Cu (111), bare, bis(ethylcyclopentadienyl)ruthenium adsorbed on a full inhibitor layer of iodoethane (bound by EtI → C2H5* + I*; 2.7 per nm²), less one molecule per cell,, 1.48 nm² supercell, gas pressure 10 Pa; transition-state theory on r²SCAN+rVV10 (remark: not checked against measurements; with estimated vibrations); log10(θ) at adsorption-desorption equilibrium for the intact molecule, 250 °C, reactions ignored: -4.4
Mo (110), bare, pyridine adsorbed, 1.12 nm² supercell, gas pressure 10 Pa; transition-state theory on r²SCAN+rVV10; log10(θ) at adsorption-desorption equilibrium for the intact molecule, 250 °C, reactions ignored: 0.0
a-Al₂O₃ slab with 7.2 surface OH per nm², bis(cyclopentadienyl)dihydridomolybdenum adsorbed on a full inhibitor layer of acetylacetone (enol) (bound by Hacac + OH* → C5H7O2* + H2O; 3.6 per nm²), less one molecule per cell,, 1.11 nm² supercell, gas pressure 10 Pa; transition-state theory on optB88-vdW//r²SCAN+rVV10 (remark: not checked against measurements; one patch of a glass that a learned potential made; the slab has a lower form; with estimated vibrations); log10(θ) at adsorption-desorption equilibrium for the intact molecule, 250 °C, reactions ignored: -5.9
Ru (0001), bare, bis(cyclopentadienyl)ruthenium adsorbed on a full inhibitor layer of (dimethylamino)trimethylsilane (bound by SiMe3(NMe2) → SiC5H14N* + ½ H2; 1.9 per nm²), less one molecule per cell,, 1.57 nm² supercell, gas pressure 10 Pa; transition-state theory on optB88-vdW//r²SCAN+rVV10 (remark: not checked against measurements; with estimated vibrations); log10(θ) at adsorption-desorption equilibrium for the intact molecule, 250 °C, reactions ignored: -4.2